Computed values

With PBEsol ΔSCF on r2SCAN+rVV10 geometries, we obtain for a surface Ni atom (bonded to 4 Si, and to Cl of the adsorbate; 0.1 Å above the adsorbate-free surface's top heavy atom) beside reacted BCl3 (split into BCl2 (on Ni and Si) and Cl (on Si)) on clean (010)-oriented NiSi surface (Pnma convention, b shorter than a and c) (coverage 0.89 per nm²) (remark: its lab check passed, but had no case like this; the thin slab distorts; the surface is metastable, as it has a lower form; other products may be lower) a Ni 2p3/2 core-level shift with respect to the substrate line of -0.94 eV.